DFT results

a bilayer of GaSe-type Ga2SSe (Se-Ga-Ga-S from the bottom) on GaSe in AbbA CbbC stacking, sites lettered from the bottom, anions in capitals, strained to a common lattice; rev-vdW-DF2 (remark: not checked against measurements; sensitive to the choice of valence shells); ΔE relative to AbbA BaaB stacking -0.32 meV per unit cell; interlayer distance between facing atomic planes 3.207 Å